Calculated properties

Br4 Cd2 F2 Zn1 in Pmmm, orthorhombic by LDA → orientationally averaged effective hole mass (harmonic average) 1.011 m_e, energy relative to the ordered I4/mmm structure -16.62 meV atom⁻¹
Al1 Ga1 N3 Y1 in Cm, monoclinic, uniaxially strained by +1.5% along [100] by GGA-PBE → mean atomic volume 13.1 Å³/atom
SbFeO3 in R3m, +0.75% uniaxial strain along [0001] by r²SCAN → mean transverse strain ε_trans -0.092 %
O3 Pb1 Ti1 in R3m, rhombohedral by GGA-PBE → E_form -2.32 eV atom⁻¹; vs observed: O3 Pb1 Ti1 (macedonite, P4mm): formation enthalpy -1198.7 kJ/mol (298.15 K)
CoFe3B4 in Pm by GGA-PBE → mean atomic volume 7.9 Å³/atom
MoGe2C3 in P63mc by GGA-PBEsol → E_form 0.52 eV atom⁻¹
S4 Sn1 Zr1 in P-3m1, trigonal, in the TiSnS4 lattice by PBE+D3(BJ) → C33 63.68 GPa, C44 15.01 GPa
Re1 Se8 W3 in P-6m2, hexagonal, uniaxially strained by +1.6% along [11-20] by optB86b-vdW → magnetization M 0.03 Bohr magnetons per atom
Al2 Hf1 O6 Sr1 in P4/mmm, tetragonal by HSE06@PBE → theoretical direct gap Eg,dir 4.667 eV
Mo1 Se1 Te1 in R3m, rhombohedral by LDA → mean atomic volume 22.0 Å³/atom
Co1 Ru1 Si2 V2 in R-3m, rhombohedral, -1.5% (0001) biaxial strain by SevenNet-0 (machine-learned potential) → mean atomic volume 14.4 Å³/atom
Co1 Mn1 Ni5 Os1 in Pmm2, orthorhombic by MACE-MPA-0 (machine-learned potential) (remark: without LO-TO splitting) → maximum zone-center phonon frequency (no LO-TO splitting) 242 cm-1
hexagonal-diamond Ge in P63/mmc by GGA-PBE → C44 35.18 GPa, Poisson's ratio (Hill) 0.210, calculated Vickers hardness (empirical relation) 6.548 GPa, polycrystalline P-wave velocity 4.844 km/s, S-wave velocity of the polycrystalline material 2.935 km/s, θD from elastic constants 335.0 K; vs observed: Ge (Fd-3m): Poisson's ratio 0.26 (296 K), longitudinal speed of sound 5.32 km/s, transverse speed of sound 3.1 km/s (293 K); Ge (diamond, Fd-3m): Vickers hardness 780 kgf/mm²; Ge (phase not stated): Debye temperature 374 K (low-temperature value)
Sc2BN3 in P-3m1 by MACE-MPA-0 (machine-learned potential) (remark: doubtful: the cell is unstable against strain in DFT) → C11 257.5 GPa, C12 289.1 GPa, C13 109.8 GPa, C33 480.1 GPa, C44 85.05 GPa
O2 Pb1 S1 Ti1 in P4/mmm, tetragonal by GGA-PBE → lattice parameter a 3.968 Å, c-axis lattice parameter 4.993 Å, crystallographic density Dx 6.742 g/cm³, average distance from each atom to its closest neighbor 2.251 Å
hexagonal MnNiGe by r²SCAN → magnetization M 1.22 Bohr magnetons per atom